Calculated properties

At the PBE+D3(BJ) level, Mo<sub>2</sub>S<sub>5</sub>SeTi [P3m1] shows a DOS within ~0.2 eV of E<sub>F</sub> of 0.199 states/eV per atom.
At the PBEsol level, InLa<sub>6</sub>Mg [P4/mmm] shows a DOS within ~0.2 eV of E<sub>F</sub> of 1.312 states/eV per atom.